[DFT-r2SCAN] tetragonal SrAu₂Si₂ (I4/mmm): field gradient Vzz (Sr) = 3.42 ×10²¹ V/m², field gradient's asymmetry (Sr) = 0.00, quadrupole coupling size (Sr) = 25.2 MHz, highest NQR line (Sr) = 4.20 MHz, field gradient Vzz (Si) = -3.43 ×10²¹ V/m², field gradient's asymmetry (Si) = 0.00
[DFT-HSE06] LiZnCrF6 (P-31c): theoretical least direct gap = 5.71 eV